Simulation summary

With PET-OMat-S (machine-learned potential), we obtain for Co4AgIr in #123 a GH of 81.47 GPa, a Hill Young's modulus EH of 208.6 GPa, an elastic stiffness coefficient c11 of 307.8 GPa, an elastic stiffness coefficient c12 of 74.80 GPa, an elastic stiffness coefficient c13 of 119.3 GPa and an elastic stiffness coefficient c33 of 194.7 GPa. With PET-OMat-S (machine-learned potential), we obtain for W5Ta4Co in P4/mmm a GH of 70.02 GPa, a Hill Young's modulus EH of 191.5 GPa, an elastic stiffness coefficient c11 of 336.7 GPa, an elastic stiffness coefficient c12 of 209.8 GPa, an elastic stiffness coefficient c13 of 183.3 GPa and an elastic stiffness coefficient c33 of 341.9 GPa. Calculations on MgIn2SiN4 in #121 with DFT (PBEsol) yield a GH of 72.76 GPa, a Hill Young's modulus EH of 188.7 GPa, an elastic stiffness coefficient c11 of 228.5 GPa, an elastic stiffness coefficient c12 of 112.3 GPa and an elastic stiffness coefficient c13 of 131.1 GPa. With MACE-MPA-0 (machine-learned potential), we obtain for SrPtCd6 in #123 a GH of 10.60 GPa, a Hill Young's modulus EH of 29.03 GPa, an elastic stiffness coefficient c11 of 47.94 GPa, an elastic stiffness coefficient c12 of 29.01 GPa, an elastic stiffness coefficient c13 of 32.36 GPa and an elastic stiffness coefficient c33 of 53.34 GPa. Calculations on InGa3PBi3 in Pmm2 with PET-MAD-S 1.6 (machine-learned potential) yield a GH of 23.44 GPa, a Hill Young's modulus EH of 59.54 GPa, a Poisson's ratio from the Hill-averaged bulk and shear moduli of 0.270, a longitudinal sound velocity vl (polycrystalline) of 3.316 km/s, a transverse wave speed cT in a polycrystalline solid of 1.861 km/s and a Debye temperature (elastic) of 198.2 K. With r²SCAN+D3(BJ), we obtain for SiSe2 (silicon(IV) selenide) in #164 a GH of 28.13 GPa, a Hill Young's modulus EH of 68.63 GPa, an elastic stiffness coefficient c11 of 171.0 GPa, an elastic stiffness coefficient c12 of 39.08 GPa and an elastic stiffness coefficient c13 of 7.81 GPa. Calculations on CuScTe2 in #6 (fixed CuAlTe2 cell) with rev-vdW-DF2 yield a GH of 18.18 GPa, a Hill Young's modulus EH of 46.73 GPa and a Poisson's ratio from the Hill-averaged bulk and shear moduli of 0.285. Calculations on In2Ga2AsSb3 in P3m1 with DFT (PBEsol) yield a GH of 23.28 GPa, a Hill Young's modulus EH of 60.07 GPa, an elastic stiffness coefficient c11 of 78.27 GPa, an elastic stiffness coefficient c12 of 34.59 GPa, an elastic stiffness coefficient c13 of 26.15 GPa and an elastic stiffness coefficient c33 of 100.2 GPa.